Calculated properties

With DFT-r2SCAN, we obtain for GaP2 [#205] (remark: doubtful) a DOS within ~0.4 eV of E_F of 0.402 states/eV per atom.
With r2SCAN+D3(BJ), we obtain for Ti2PS2 [#12] a DOS within ~0.4 eV of E_F of 0.424 states/eV per atom.
With DFT-PBEsol, we obtain for Zn2Pd3Mg3 [#71] a DOS within ~0.4 eV of E_F of 0.259 states/eV per atom, a polycrystalline shear modulus in the Voigt-Reuss-Hill approximation of 44.84 GPa, a modulus of elasticity (Hill average) of 117.6 GPa, a Poisson's ratio (Hill) of 0.311, an isotropic aggregate V_P of 4.779 km/s and a polycrystalline shear wave velocity of 2.502 km/s.
With DFT-r2SCAN, we obtain for Zn3PdNi2Sc6 [#65] a DOS within ~0.4 eV of E_F of 0.637 states/eV per atom, a largest normal-mode wavenumber at the simulation cell's Brillouin-zone center of 255.4 cm-1 and a ΔE_mix vs. P4/mmm Sc2NiZn and P4/mmm Sc2PdZn of 6.620 meV per atom.
With DFT-PBEsol, we obtain for Zr2ZnIn [P4/mmm] a DOS within ~0.4 eV of E_F of 0.803 states/eV per atom.
With DFT-r2SCAN, we obtain for Mo4W2C5Si [#156] a DOS within ~0.4 eV of E_F of 0.321 states/eV per atom.
With DFT-HSE06, we obtain for purple plague (Al2Au) a DOS within ~0.4 eV of E_F of 0.301 states/eV per atom.
With DFT-PBEsol, we obtain for ordered Ca5Mg0.5Cd0.5 [#139] a DOS within ~0.4 eV of E_F of 1.058 states/eV per atom.
Calculations on SnGaPt10 [#2] with HSEsol yield a DOS within ~0.4 eV of E_F of 0.560 states/eV per atom and a ΔE_mix vs. C2/m Pt5Sn and C2/m Pt5Ga of 3.574 meV per atom.
Calculations on Mo3Co [Pm-3n] with DFT (LDA) yield a DOS within ~0.4 eV of E_F of 1.222 states/eV per atom, an electron spin polarization in an energy window around E_F of -10.03 % and a maximum site-projected spin moment of 0.656 μB.
Calculations on WMoSr2O6 [#2] with DFT-HSE06 yield a DOS within ~0.4 eV of E_F of 0.300 states/eV per atom and a largest normal-mode wavenumber at the simulation cell's Brillouin-zone center of 716.2 cm-1.
Calculations on RhCoNb10 [#12] with DFT-r2SCAN yield a DOS within ~0.4 eV of E_F of 0.889 states/eV per atom and a largest normal-mode wavenumber at the simulation cell's Brillouin-zone center of 249.5 cm-1.
With DFT-HSE06, we obtain for TiNbB4 [Pmma] (2 + 2 superlattice) a DOS within ~0.4 eV of E_F of 0.221 states/eV per atom.
Calculations on Mg4Mn4Si3Ge [I4mm] with DFT-r2SCAN (remark: not the ground state) yield a DOS within ~0.4 eV of E_F of 0.516 states/eV per atom, an electron spin polarization in an energy window around E_F of -15.00 % and a maximum site-projected spin moment of 2.668 μB.
Calculations on Pt4S3Se5 [P3m1] (+3% biaxial strain in the (0001) plane) with LDA (VWN) yield a DOS within ~0.4 eV of E_F of 0.273 states/eV per atom.
With MS-B86bl, we obtain for Fe4Co [#12] a DOS within ~0.4 eV of E_F of 0.995 states/eV per atom, an electron spin polarization in an energy window around E_F of 11.88 % and a maximum site-projected spin moment of 1.588 μB.